According to GGA-PBEsol, SrMg2Bi2 (space group I4/mmm) ((001) plane strained biaxially by +1%) has a lowest optical-branch frequency at the BZ center (negative for an imaginary mode) of 52.86 cm-1.